Computed values

With DFT-PBEsol, we obtain for the (110) surface of YNiZnSi2 (space group I-4m2) (no spin) a specific surface energy of 1.74 J/m2.